DFT results

[rVV10] Ta4Si3GeS4 in I-42m: density of states within about 0.4 eV of the Fermi energy = 0.425 states/eV per atom, Voigt–Reuss–Hill shear modulus = 62.33 GPa, E_VRH = 159.7 GPa, elastic modulus C11 = 272.3 GPa, elastic modulus C12 = 69.96 GPa, elastic modulus C13 = 98.33 GPa
[optB86b-vdW] HfZr2Ag in Cmmm: density of states within about 0.4 eV of the Fermi energy = 0.870 states/eV per atom